First-principles data

compound; space group; theory; result
LaIr2Al9; I41/amd; DFT-r2SCAN; resistivity–mean free path product along the worst axis 45.0 ×10⁻¹⁶ Ω m²
Y5As4P; I4/m; DFT-r2SCAN; resistivity–mean free path product along the worst axis 103 ×10⁻¹⁶ Ω m²
Cs4B2S5; Cm; r²SCAN+rVV10; "shortest B–S bond length 1.79 angstrom; shortest Cs–S bond length 3.29 angstrom"
SnP4O12; C2/c; DFT-HSE06; "calculated direct gap E_g^dir 5.06 eV; calculated fundamental gap including spin–orbit effects 5.00 eV; calculated minimum direct band gap with spin-orbit coupling 5.06 eV"
HfNi2Zn; Fm-3m; DFT-r2SCAN; "optical absorption per unit volume of a small spherical particle in water between 400 and 700 nm 19 μm²/μm³; optical absorption per unit volume of a small spherical particle in water between 700 and 1350 nm 8.3 μm²/μm³"
YPtZn; Cmcm; DFT-r2SCAN; "Bader volume averaged over Y sites 15.1 Å^3; Bader volume averaged over Pt sites 27.0 Å^3; Bader volume averaged over Zn sites 16.0 Å^3"
RbKIn2O2; Cm; DFT-r2SCAN; "K quadrupolar coupling magnitude 2.33 MHz; highest K NQR frequency 1.18 MHz"
Mg3HgCl8; R-3m; r²SCAN+rVV10; "shortest Mg–Cl bond length 2.51 angstrom; shortest Hg–Cl bond length 2.65 angstrom"